Simulation summary

Compound  Space group  Functional  Volume per atom [A^3/atom]
YPdAu₄  F4̄3m, #216  DFT-r2SCAN  19.1